First-principles data

- H2O* + Cl* -> HCl* + OH* step on the Si-terminated tetragonal WSi2(112) slab: optB88-vdW//rev-vdW-DF2 (remark: the same calculation in rev-vdW-DF2 missed its lab check; a lower minimum lies just before the saddle) energy barrier measured from the isolated adsorbed reactants 0.27 eV
- the gas-phase reaction Ir(EtCp)(cod) → Ir(cod) + EtCp, cod: 1,5-cyclooctadiene: a collision-limit estimate on ωB97M(2)//PBE0-D3(BJ) (remark: not checked against measurements; far from the other functionals) log₁₀ of the upper-bound high-pressure-limit rate coefficient in s⁻¹ at 200 °C -35.6, log₁₀ of the upper-bound high-pressure-limit rate coefficient in s⁻¹ at 300 °C -25.6, log₁₀ of the upper-bound high-pressure-limit rate coefficient in s⁻¹ at 400 °C -18.6
- reaction CuCl* + Al* → AlCl* + Cu* on Cu(111): harmonic transition-state theory on RPBE//rev-vdW-DF2 (remark: the saddle is only one stage's, and another may be higher; DFT didn't follow the whole path) 300 °C reverse rate constant per site at unit coverages, log10(k/s⁻¹) 2.6
- reaction Ta((CH3)3CN)(N(CH3)2)2(NH2)* → Ta((CH3)3CN)(N(CH3)2)2(NH)* + H* on N-terminated ε-TaN(10-11): r2SCAN+rVV10//rev-vdW-DF2 (remark: this method puts whole depositions too far uphill) surface reaction energy ΔE, each adsorbate in its own cell -1.02 eV
- pseudomorphic Ta on bare ZrN(100): rev-vdW-DF2 (remark: the same calculation in r2SCAN+rVV10 missed its lab check on wetting) wetting energy per atom for monolayer 1 (relative to unstrained bulk metal, negative if wetting is favorable) 1.37 eV, differential formation energy per atom of monolayer 2 (reference: unstrained bulk metal) -0.41 eV, differential formation energy per atom of monolayer 3 (reference: unstrained bulk metal) -0.29 eV, change in surface energy on adding the first monolayer, relative to the bulk metal 2.10 J/m2, mean adatom binding energy in the first ML, gas-phase atom reference (positive = bound) 6.89 eV
- cyclic CH2CH2CH2CHCH adsorbed on the Ir(211) surface: r2SCAN+rVV10//rev-vdW-DF2 (remark: the same calculation in rev-vdW-DF2 missed its lab check) adsorption energy E_ads (negative = bound) -2.58 eV, E_f (vs. CH4(g), H2(g)) 2.84 eV
- disilicon dinitride oxide (space group Cmc21), missing N atom paired with C on the N site, charge +3, spin 1/2, about C1 symmetry, nucleus: Si with 1 O at 1.56 Å, 1 N at 1.64 Å and 1 C at 1.75 Å, 1.75 Å from the atom with the most spin: PBEsol on HSE06 geometries (remark: the isotropic part lacks core polarization) isotropic ²⁹Si hyperfine parameter A_iso 45.4 MHz, anisotropic HF interaction constant b for ²⁹Si (defined by A∥ = a + 2b) -2.33 MHz
- Cl on Se's site in free-standing monolayer WSSe (Janus 2H): dielectric-dependent range-separated hybrid r2SCAN (remark: such values missed their lab check) charge-state transition level (1+/0) referenced to the VBM 1.66 eV, charge-state transition level (1+/0) under the CBM 1.11 eV, ε(+1/0) vs. vacuum -4.46 eV, charge-state transition level (0/1-) referenced to the VBM 2.48 eV, charge-state transition level (0/1-) under the CBM 0.29 eV, ε(0/-1) vs. vacuum -3.64 eV
- N3≡Ga• dangling bond near the SiO2/Al0.25Ga0.75N polar-face interfaces, 0.6 Å into the Al0.25Ga0.75N from interface 1, the metal face, (0001), of Al0.25Ga0.75N against SiO2, total charge +1, reaction: Ga-H + H on an anion → bare Ga + H2: DFT (r2SCAN) (remark: one path at one site in one model; not checked against measurements) energy of the transition state relative to the final state 0.07 eV
- [VCl5(H2O)](aq), singlet with an octahedral ligand arrangement: ωB97M-V/SMD//B3LYP-D4 with 12 explicit outer waters (remark: a species often fell apart among outer waters) Σq_IAO(outer H2O) 0.24 e
- second intermediate species formed when an aqueous HF2⁻ ion breaks the hafnium–oxygen bond of the HfO2 model compound Hf(OH)3-OHf(OH)3, 1 further explicit water, etchant at 1 mol/L, a path on which the metal first binds the new group; at this point: with the bond whole and a new group other than water on the metal: B3LYP-D4/C-PCM distance between the central Hf and the leaving O 2.041 Å
- C49 ZrSi2(001) / 7 atomic planes of N-terminated rock-salt TiN(111) / C49 ZrSi2(001) junction, stacking sequence from the bottom, 4:15:4 surface-cell match, coherency strain at most 3.8%, relative azimuthal rotation of close-packed rows between neighbours 5° then 5°: DFT (r2SCAN) (remark: an idealized interface; a lower structure may exist) interfacial separation between TiN and the overlying ZrSi2 1.34 Å, minimum N-Si distance at the interface between the TiN and the upper ZrSi2 1.78 Å, minimum N-Zr distance at the interface between the TiN and the upper ZrSi2 2.15 Å, minimum Ti-Si distance at the interface between the TiN and the upper ZrSi2 2.69 Å, minimum Ti-Zr distance at the interface between the TiN and the upper ZrSi2 3.02 Å
- gadolinium and scandium co-doped monoclinic ZrO2 (P21/c) on 3.12% and 3.12% of cation sites respectively, with 1.56% of O sites vacant for charge compensation, stress-free, Zr30GdScO63 SQS supercell, one configuration: HSE06 on r2SCAN+rVV10 geometries (remark: not checked against measurements) energy difference from the polar Pca2_1 phase, E − E(Pca2_1) -56.1 meV per formula unit
- gas-phase dissociation InMe2(NHMe) → InMe2 + NHMe: B2GP-PLYP-D3(BJ)//ωB97X-D3(BJ) (remark: not checked against measurements) D_0 2.94 eV
- Ni (space group Fm-3m), Cl trapped at a vacancy, ferromagnetic, Cl next to 12 Ni: r2SCAN on rescaled RPBE geometries (remark: not checked against measurements; this functional tends to overestimate metals' moments) E_b of interstitial Cl to the vacancy (no ZPE, E_b > 0 for attraction) 4.18 eV, E_bind of the Cl interstitial to the vacancy (positive if bound, ZPVE calculated with RPBE) 4.23 eV
- GaN(10-10) slab with 9.1 HCl per nm² adsorbed on its originally bare surface, removal of one surface atom as GaCl3(g), surface unit cell of 0.99 nm²: RPBE//r2SCAN+rVV10 (remark: not checked against measurements; a rebuilt layer, which a real surface needn't reach; an upper bound) ΔE_rem (minimum over sites found, any ligands supplied by the surface) -0.47 eV
- HF-facilitated hydrolytic rupture of the boron–fluorine bond of [B(OH)3-F]⁻ under aqueous conditions, dissociative reaction path, 1 M etchant, 3 added explicit waters: LC-ωPBE-D3(BJ)/SMD//B3LYP-D4 (remark: this method missed its lab check) G(product complex) − G(separated reactants) at 25 °C 31.8 kJ mol⁻¹
- bare NiAl(110), Ti atom (bonded to 4 I, and to Ni of the surface) of intact adsorbed TiI4, coverage 1.08 per nm²: PBEsol ΔSCF on r2SCAN+rVV10 geometries (remark: its lab check passed, but had no case like this; its calibration, in a metal, may not carry over; at best metastable, as a reacted form is lower; less sure for a transition metal in a compound) BE(Ti 2p3/2) relative to the Fermi edge with single-line experimental calibration 454.60 eV
- reaction TiF4* + Si* → TiF3* + SiF* on Si-terminated C49-TiSi2(021) (axes a < c < b): RPBE//rev-vdW-DF2 (remark: DFT didn't follow the whole path) energy barrier measured from the isolated adsorbed reactants 0.75 eV
- α-cristobalite SiO2(101) with 4.9 single silanols per nm², reacted AlCl (turned into AlClHO (with OH from the slab, on O and Si)), coverage 0.61 per nm²: r2SCAN on r2SCAN+rVV10 geometries (remark: other products may be lower) change in the vacuum energy level from the adsorbate-free to the adsorbate-covered surface 0.01 eV
- the reaction CH2NH2* → CH2NH* + H* on Al/Sc-terminated Al3Sc(111): harmonic transition-state theory on optB88-vdW//rev-vdW-DF2 (remark: the same calculation in rev-vdW-DF2 missed its lab check on barriers) log10 of the forward rate constant in s⁻¹ at 200 °C 3.1, log10 of the forward rate constant in s⁻¹ at 300 °C 4.8, log10 of the forward rate constant in s⁻¹ at 400 °C 5.9, 300 °C reverse rate constant per site at unit coverages, log10(k/s⁻¹) -1.6
- zinc blende SiGe (space group F-43m), Cu on the Si site, an ordered alloy, charge 0, spin 1/2, about Cs symmetry, nucleus: Ge with 4 Si at 2.40 to 2.41 Å, 3.95 Å from the atom with the most spin: hybrid DFT (HSE06) (remark: not the lowest state that a search found; not HSE06's ground state; probably depends on the cell's size; a mean over unlike nuclei or directions; sensitive to the k-mesh) local spin population from Voronoi analysis 0.032 electrons, s contribution to the site's PAW-sphere spin magnetisation 0.002 electrons, p-orbital spin population in the atom's PAW sphere 0.019 electrons, d-orbital spin population in the atom's PAW sphere 0.001 electrons
- MoO2I2 (space group C2/c): rev-vdW-DF2 (remark: has imaginary modes; its phonons are doubtful) maximum phonon frequency without LO-TO splitting 913 cm⁻¹, zero-point vibrational energy (ZPVE) 0.047 eV atom⁻¹, lattice vibrational entropy at T = 298 K per mol of formula units 162.7 J/(mol K)
- attack of HF2⁻, accompanied by NH4⁺, that cleaves the Si–O bond of Si(OSiH3)F2-OSiH3 (a molecular model of SiO2) in water, 3 additional explicit water molecules, 1 M preassociated etchant, associative pathway: PBE0-D3(BJ)/SMD//B3LYP-D4 (remark: this method missed its lab check) G(product complex) − G(separated reactants) at 25 °C 1.2 kJ mol⁻¹